r2SCAN meta-GGA predicts that HfNbNi2Si4 (space group P4mm) has an absorption of a small sphere in water (400 to 700 nm) of 12 μm²/μm³ and an absorption of a small sphere in water (700 to 1350 nm) of 4.9 μm²/μm³.
r2SCAN meta-GGA gives tetragonal Al<sub>4</sub>Au<sub>2</sub>GeLa (space group P4/nmm, tetragonal) an absorption of a small sphere in water (400 to 700 nm) of 12 μm²/μm³ and an absorption of a small sphere in water (700 to 1350 nm) of 6.5 μm²/μm³.
r2SCAN meta-GGA gives cubic AuGaPdSc (space group F-43m, cubic) a states at the Fermi level per eV per atom of its element (Sc 3d) of 0.72, a states at the Fermi level per eV per atom of its element (Pd 4d) of 0.26, a states at the Fermi level per eV per atom of its element (Au 5d) of 0.12, a states at the Fermi level per eV per atom of its element (Ga 4s) of 0.049 and a states at the Fermi level per eV per atom of its element (Ga 4p) of 0.46.
r²SCAN+U predicts that monoclinic CuMgMn<sub>3</sub>O<sub>8</sub> (space group Cm, monoclinic) has an elastic constant (C11) of 195 GPa, an elastic constant (C12) of 84.1 GPa, an elastic constant (C13) of 105 GPa, an elastic constant (C22) of 256 GPa, an elastic constant (C23) of 73.2 GPa and an elastic constant (C33) of 227 GPa.
r2SCAN meta-GGA gives monoclinic Ga<sub>2</sub>Ir<sub>4</sub>La<sub>3</sub> (space group C2/m, monoclinic) a permittivity at 633 nm (ε1) of -0.80 and a permittivity at 633 nm (ε2) of 20.
r²SCAN+rVV10 gives triclinic BrCl<sub>3</sub>Rb (space group P1, triclinic) an electron density of states mass of 6.8 m_e, an effective density of conduction states at 300 K of 4.4e+20 per cm³, a distance to the next conduction band of 0.11 eV, a hole mass of 3.5 m_e, a hole density of states mass of 7.2 m_e and an effective density of valence states at 300 K of 4.8e+20 per cm³.
r²SCAN+U+rVV10 shifted to the HSE06 gap predicts that monoclinic Br<sub>6</sub>LiTiTl<sub>2</sub> (space group C2/m, monoclinic) has a refractive index at 589 nm (along b) of 2.18, a refractive index at 589 nm (at 66° from a) of 2.18 and a refractive index at 589 nm (at 22° from c) of 2.20.
r2SCAN meta-GGA gives hexagonal Al<sub>3</sub>CoGd<sub>3</sub>Ge<sub>2</sub> (space group P-62m, hexagonal) a quadrupole coupling size (Co) of 45.1 MHz, a highest NQR line (Co) of 9.66 MHz, a field gradient Vzz (Al) of -2.47 ×10²¹ V/m², a field gradient's asymmetry (Al) of 0.08, a quadrupole coupling size (Al) of 8.76 MHz and a highest NQR line (Al) of 2.63 MHz.
r2SCAN meta-GGA predicts that trigonal IrLaO<sub>6</sub>Sr (space group P-31c, trigonal) has a volume of 16 Å³ per atom.
r2SCAN meta-GGA gives orthorhombic Cu<sub>2</sub>RhSr (space group Pmmn, orthorhombic) a field gradient Vzz (Sr) of -7.00 ×10²¹ V/m², a field gradient's asymmetry (Sr) of 0.35, a quadrupole coupling size (Sr) of 51.6 MHz, a highest NQR line (Sr) of 8.51 MHz, a field gradient Vzz (Rh) of 2.05 ×10²¹ V/m² and a field gradient's asymmetry (Rh) of 0.64.
r2SCAN meta-GGA predicts that La3Y3Au4 (space group Amm2) has a states at the Fermi level of 0.94 per eV per atom.
r2SCAN meta-GGA gives tetragonal Ca<sub>2</sub>MgRh<sub>4</sub>Sb<sub>3</sub> (space group P-4m2, tetragonal) a colour CIELAB (L*) of 79, a colour CIELAB (a*) of -4, a colour CIELAB (b*) of 9 and a colour CIELAB (C*) of 10.
r2SCAN meta-GGA gives La3Rh2Pt2Ge4 (space group Immm) a nearest neighbours (Rh–Ge) of 2.46 Å, a nearest neighbours (Pt–Ge) of 2.50 Å and a nearest neighbours (La–Ge) of 3.22 Å.
r2SCAN meta-GGA predicts that SrCuAs (space group P-6m2) has an elastic constant (C11) of 147 GPa, an elastic constant (C12) of 42.0 GPa, an elastic constant (C13) of 25.1 GPa, an elastic constant (C33) of 108 GPa and an elastic constant (C44) of 32.4 GPa.
r2SCAN meta-GGA gives MgRu2O6 (space group P321) a shear modulus of 123 GPa, a Young's modulus of 310 GPa, a Poisson ratio of 0.26, a density of 5.87 g/cm³, a hydrostatic bulk modulus of 218 GPa and a universal anisotropy index of 0.58.
r2SCAN meta-GGA gives orthorhombic Ba<sub>6</sub>InSi<sub>2</sub> (space group Immm, orthorhombic) a states at the Fermi level of 0.21 per eV per atom.
r2SCAN meta-GGA predicts that monoclinic Co<sub>2</sub>Ni<sub>3</sub>Pt<sub>2</sub> (space group C2/m, monoclinic) has a calculated band gap of 0.0 eV.
r2SCAN meta-GGA gives rock-salt GdP a mean Bader basin volume (Gd) of 17.3 Å³ and a mean Bader basin volume (P) of 30.1 Å³.
r2SCAN meta-GGA gives Cu4Au5Ga (space group P4/mmm) an interband ε2 (3 eV) of 7.5 and an interband ε2 (5 eV) of 5.0.
r²SCAN+rVV10 predicts that monoclinic C<sub>6</sub>H<sub>10</sub>GdN<sub>3</sub>O<sub>11</sub>P<sub>2</sub> (space group C2/c, monoclinic) has an energy above hull of 302 meV/atom, a cohesive energy of 4.88 eV/atom and a density of 2.51 g/cm³.
r2SCAN meta-GGA gives La5In (space group P-62m) a resistivity times mean free path along worst axis of 21.0 ×10⁻¹⁶ Ω m².
r2SCAN meta-GGA predicts that tetragonal Au<sub>2</sub>LaSr (space group P4/mmm, tetragonal) has an electrons per atom (filled shells, La 5d) of 2.4, a band centre from the Fermi level (filled shells, La 5d) of -2.51 eV, an electrons per atom (filled shells, La 4f) of 0.2, a band centre from the Fermi level (filled shells, La 4f) of -2.42 eV, an electrons per atom (filled shells, Au 5d) of 9.7 and a band centre from the Fermi level (filled shells, Au 5d) of -4.78 eV.
r²SCAN+rVV10 predicts that rhombohedral Ce<sub>3</sub>LiNa<sub>4</sub>Se<sub>8</sub> (space group R-3m, rhombohedral) has an energy of formation of -1.7 eV per atom.
r2SCAN meta-GGA gives orthorhombic LaNi (space group Cmcm, orthorhombic) a volume of 23 Å³ per atom.